## In4BN4As in R3m, at 1 gigapascals
r2SCAN results
reflectance at 589 nm: 30.45 %
refractive index at 589 nm: 2.288
extinction coefficient at 589 nm: 1.532
refractive index at 193 nm: 1.710
extinction coefficient at 193 nm: 1.263

## Cu3SbS4 in P-43m
MACE-MPA-0 (machine-learned potential) results
lowest optical phonon at the zone centre (negative if imaginary): 71.11 cm⁻¹

## gold(III) bromide in P21/c
HLE17 results
electron effective mass: 1.24 electron masses

## sulfur dioxide in Aea2
MGGAC results
electron effective mass: 2.37 electron masses

## trititanium aluminide in Pm-3n, at the lattice parameters of V3Al
PBEsol+DMFT results
calculated band gap: 0.00 eV
experimental value: unstrained Ti3Al (P63/mmc): band gap 0 eV (metallic, no gap)

## calcium scandate in Pnma
r2SCAN results
longest distance from O to its first shell of neighbours: 2.417 Å

## Cr5NiTe8 in P2/m
PET-OMat-S (machine-learned potential) results
bulk modulus: 47 GPa

## Cu3AsS4 in Pmc21
PET-OMAD-S (machine-learned potential) results
transverse speed of sound in a polycrystal: 2.042 km/s
elastic Debye temperature: 262.8 K
experimental value: Cu3AsS4 (phase not stated): transverse speed of sound 3.3 km/s (298 K, ultrasound)

## MnRh5Ni2 in I4/mmm
r2SCAN results
density of states within about 0.2 eV of the Fermi level: 1.389 states/eV per atom
spin polarisation near the Fermi level: 15.12 %
largest spin moment on one atom: 3.727 μB

## TaPt2S4Te2 in C2/m, +4.5% equibiaxial strain in (001)
r2SCAN results
longest distance from S to its first shell of neighbours: 2.486 Å
strain normal to the (001) plane: -4.293 %

## Cd7Se3Te4 in R3m
mBEEF results
electron effective mass: 0.10 electron masses

## CdAsI in P21/m, +3% equibiaxial strain in (001)
rVV10 results
lattice constant a: 4.662 Å
lattice constant b: 4.283 Å
lattice constant c: 10.91 Å
density: 4.904 g/cm³
mean distance to the nearest neighbour: 2.719 Å
shortest distance from Cd to its first shell of neighbours: 2.709 Å

## cubic antiperovskite Ba3SnO, -1.5% strain applied along the [001] axis
PBEsol results
energy relative to the unstrained cell: 1.600 meV/atom
uniaxial stress, positive in tension: -1.047 GPa

## Ca2PtCuAl4 in Amm2
r2SCAN results
volume: 19.5 Å³ per atom

## NbW2CoAl2 in Pmma
PBEsol results
bulk modulus: 206 GPa

## Li2N2C2SO in Pm
rev-vdW-DF2 results
lowest optical phonon at the zone centre (negative if imaginary): 80.84 cm⁻¹

## HgFe in P4/mmm
WC results
remark: not the ground state
formation energy: 0.52 eV per atom

## C16H4F6P2Te2 in P-1
r²SCAN+rVV10 results
remark: doubtful
electron effective mass: 4.77 electron masses

## K2NiF4-type Ca2GeO4 in I4/mmm, -1.5% biaxial strain in the (001) plane
B1WC results
calculated band gap: 5.03 eV

## NaAuTeSe2 in C2/c
PBEsol results
formation energy: -0.32 eV per atom

## BaSrCo4O8 in P-31m, at the lattice parameters of BaSrFe4O8
PBEsol results
density of states within about 0.4 eV of the Fermi level: 0.812 states/eV per atom
spin polarisation near the Fermi level: -5.76 %
largest spin moment on one atom: 1.451 μB

## AgCu2PTe4 in I-42m
N12 results
shear modulus (Hill average): 20.45 GPa
Young's modulus (Hill average): 54.35 GPa
elastic constant C11: 71.64 GPa
elastic constant C12: 45.24 GPa
elastic constant C13: 44.71 GPa
elastic constant C33: 64.35 GPa

## NbW3S3Se5 in P3m1, at 1 GPa
rev-vdW-DF2 results
calculated band gap: 0.00 eV

## Mo3MnGa2C2 in P3m1
RPA@PBEsol results
remark: doubtful: it includes the strain energy of another functional's geometry
formation energy: -0.16 eV per atom

## TaTi3C2Ge2 in Pmm2, -1.6% strain applied along the [001] axis
PBEsol results
volume: 13.8 Å³ per atom

## Ba2RuFeO6 in Fm-3m
PBEsol results
lattice constant a: 7.948 Å
density: 6.979 g/cm³
mean distance to the nearest neighbour: 2.130 Å

## K4HClBr2 in P2/m
r2SCAN results
remark: doubtful
electron effective mass: 0.82 electron masses

## Cd7PbS7Se in R3m
SevenNet-l3i5 (machine-learned potential) results
formation energy: -0.61 eV per atom

## Cs2TcFCl5 in I4mm
r²SCAN+SOC results
formation energy: -1.72 eV per atom

## Na5PO4Te in P4/nmm, at the lattice parameters of Ag5PO4Te
HSEsol+SOC results
calculated smallest direct gap: 4.131 eV

## Sc4CoCu3 in Pmm2
r2SCAN results
formation energy: -0.23 eV per atom

## Ta2Ni2Zn3 in C2/m
r2SCAN results
density: 11.52 g/cm³
mean distance to the nearest neighbour: 2.430 Å
lattice constant a: 8.789 Å
lattice constant b: 3.921 Å
lattice constant c: 6.096 Å
β of the conventional cell: 112.1 °